First-principles data

[r2SCAN] Al vacancy near the interface of SiO2 on the polar faces of Al0.25Ga0.75N, 3.1 Å into the Al0.25Ga0.75N from interface 1, the metal face, (0001), of Al0.25Ga0.75N against SiO2, at a site bonded to 4 N (remark: one site in one model; not converged with the cell's size; the same calculation in HSE06 missed its lab check): Fermi level position above the Al0.25Ga0.75N VBM where the stable charge state changes between -1 and -2 = 1.35 eV
[HSE06] V_N defect in the interface region of Al2O3 on Al0.25Ga0.75N(0001), 6.1 Å into the Al0.25Ga0.75N from interface 2, the N face, (000-1), of Al0.25Ga0.75N against Al2O3, at a site bonded to 1 Al + 3 Ga (remark: one site in one model; this method missed its lab check): Fermi level position above the Al0.25Ga0.75N VBM where the stable charge state changes between +3 and +1 = 0.69 eV, Ec − E(+3/+1), Al0.25Ga0.75N = 3.02 eV, Et − Ev (+3/+1), a-Al2O3 = 1.74 eV, EC − Et (+3/+1, a-Al2O3) = 3.70 eV, Fermi level position above the Al0.25Ga0.75N VBM where the stable charge state changes between +1 and 0 = 3.27 eV, Ec − E(+1/0), Al0.25Ga0.75N = 0.44 eV
[HISS] Ga-site vacancy close to the interface of Si3N4 on the polar Al0.25Ga0.75N faces, 3.2 Å into the Al0.25Ga0.75N from interface 1, the metal face, (0001), of Al0.25Ga0.75N against Si3N4 (remark: one site in one model; a metastable level in HSE06; the defect moves or rebonds away from this site; includes a wider rearrangement of the stack; a broken-symmetry spin state; the same calculation in HSE06 missed its lab check): Fermi level position above the Al0.25Ga0.75N VBM where the stable charge state changes between +2 and +1 = 0.56 eV